isolated slab with 5 metal-atom layers built from bulk ferroelectric Pca21 ZrO2 in the (111) orientation, polar along c, each face carrying 6 H2O per 46 Å² surface cell by one-shot HSE06 on r2SCAN+rVV10 orbitals and geometries (remark: the same calculation in r2SCAN+rVV10 missed its lab check; includes the effect of the field from its faces' net charge) → reaction energy per H2O taken up by the bare film (negative if exothermic) -0.803 eV
isolated slab with 8 metal-atom layers built from bulk ferroelectric Pca21 HfO2 in the (011) orientation, polar axis c, with 1 × (O²⁻ added on the positive face and O²⁻ taken off on the negative face) per 37 Å² cell by r2SCAN on r2SCAN+rVV10 geometries (remark: not checked against measurements; includes the effect of the field from its faces' net charge; it may have no barrier to the lower form; rough, as the bare film leaves this phase; only metastable) → per-pair energy of adding charges to the surfaces of the bare film (negative means energetically favourable) 1.890 eV
isolated slab with 8 metal-atom layers built from bulk ferroelectric Pca21 Hf0.5Zr0.5O2 in the (011) orientation, Ps along c, interleaved Hf and Zr atomic layers, each surface carrying 1 H2O and the positive one donating 1 H⁺ to the negative one, counts per 37 Å² cell by PBEsol on r2SCAN+rVV10 geometries (remark: not checked against measurements; rough, as the bare film leaves this phase) → change in total energy per cell when the adsorbate-free film takes up H2O (negative if stabilizing) -2.452 eV